r2SCAN predicts that an O vacancy with added H near the interface of orthorhombic Hf0.5Zr0.5O2(100) on amorphous SiO2 (5.7 Å into the amorphous SiO2 from interface 1) (remark: one site in one model; not checked against measurements) has a binding energy (positive if bound) relative to interstitial H 2.8 Å into the amorphous SiO2 (Fermi level at the CBM of orthorhombic Hf0.5Zr0.5O2) of -0.68 eV.